DFT results

Within SOGGA, a (112̄0)-oriented surface of Ca₂LaBiO₆ (#148) (12.0 Å film) is found to have a computed Eg (direct) of 1.949 eV.
A (010)-oriented surface of Ba₂Bi₂O₂Te₃ (#12) (4.3 Å film) was studied in r²SCAN, where its computed Eg (direct) equals 2.109 eV.
Within HSE, a (110) film of Rb3Bi (about 10 Å thick) (remark: doubtful) is found to have a computed Eg (direct) of 0.283 eV.
A 2D sheet of ZrICl (#12) (2 layers) was studied in HISS, where its computed Eg (direct) equals 1.348 eV.
As measured, bulk Cu2O (Pn-3m) has a band gap of 2.0 eV (bulk). Within HSE, a (311)-oriented surface of cuprite (copper(I) oxide) (3.8 Å film) is found to have a computed Eg (direct) of 1.554 eV.
A (010)-oriented surface of Sr₂ZnNBi (#11) (4.2 Å film) was studied in HISS, where its computed Eg (direct) equals 0.967 eV.
Within HISS+SOC, TlHCl₂ (#11) is found to have a computed Eg (direct) of 4.434 eV.
Within HSE, a (0001)-oriented surface of CaAu₃Zn₃ (#176) (4.2 Å film) (remark: doubtful) is found to have a computed Eg (direct) of 0.528 eV.